First-principles data

| formula | symmetry | system | functional | remark | result | experiment |
|---|---|---|---|---|---|---|
| manganous sulfide | R-3m | - | PBEsol | - | lattice constant a 3.573 Å; c-axis length 8.652 Å; crystallographic density Dx 4.530 g/cm^3; mean nearest-neighbour (NN) spacing 2.517 Å; minimum first-shell distance around S 2.517 Å; d_max from S to its first coordination shell 2.517 Å | MnS (Fm-3m): density = 4.05 g/cm³ (298 K) |
| yttrium rhenium osmium silicide (YReOs2Si2) | Cmmm | 3 GPa | PBE | - | DOS within ~0.2 eV of EF 0.704 states/eV per atom | - |
| magnesium zinc oxide (MgZnO2) | Cm | - | r2SCAN | - | lattice constant a 21.35 Å; b 3.264 Å; c-axis length 5.613 Å; crystallographic density Dx 4.279 g/cm^3; mean nearest-neighbour (NN) spacing 1.965 Å; ∠(a, c) of the conventional cell 105.1 ° | - |
| SiO2 | Cc | at 2 GPa | PBEsol | - | conduction-band effective mass 0.53 m_e | SiO2 (amorphous): electron mass = 0.5 m_e (film, tunnelling effective mass, thermally grown thin oxide, Fowler-Nordheim tunnelling) |
| calcium titanium molybdenum oxide (CaTiMoO6) | P312 | uniaxial [0001] strain of +1% | r2SCAN | - | strain energy Es 0.258 meV atom⁻¹; uniaxial stress (tension positive) 0.968 GPa | - |
| magnesium tin oxide (MgSn5O6) | P4mm | at the lattice parameters of CdSn5O6 | rev-vdW-DF2 | - | mean nearest-neighbour (NN) spacing 2.188 Å; mean Mg-site bond distance (CN = 4) 1.992 Å | - |
| Ti4MoC5 | R-3m | - | GFN1-xTB (tight binding) | without LO-TO splitting | top zone-centre optical mode 588 cm-1 | - |
| Cu2OSe | P-6m2 | - | PBEsol | - | volume 15 Å³/atom | - |